DFT results

SevenNet-l3i5 (machine-learned potential) predicts that monoclinic NbTi$_3$O$_8$ (space group No. 10) (-1% (010) biaxial strain) has a volume of 11.0 Å³ per atom.
SevenNet-l3i5 (machine-learned potential) predicts that rhombohedral TiTaCN (space group No. 160) has a volume of 10.5 Å³ per atom.
In the lab, InSe (phase not stated) shows a band gap of 1.27 eV (single crystal, n-type, long-wavelength photoresponse cut-off, photocurrent spectrum cut-off). revTPSS predicts that rock-salt InSe (space group Fm-3m) has a calculated band gap of 0.00 eV.
PBEsol predicts that hexagonal Ba$_3$SrNb$_2$O$_9$ (space group No. 194) (-0.75% [1$\bar{1}$00] uniaxial strain) has a mean transverse strain of 0.245 %.
MACE-MPA-0+D3(BJ) (machine-learned potential) predicts that trigonal Cd$_2$HgZn$_3$Se$_6$ (space group No. 156) has a lowest optical phonon at the zone centre (negative if imaginary) of 17.68 cm⁻¹.
PBEsol gives cubic barium metaplumbate (remark: doubtful) a density of states within about 0.2 eV of the Fermi level of 0.131 states/eV per atom.
PET-OMAD-S (machine-learned potential) predicts that CdZn2O3 (space group P3m1) has a volume of 13.1 Å³ per atom.
rSCAN predicts that trigonal In$_2$AlAs$_2$Sb (space group No. 156) has a formation energy of -0.33 eV per atom.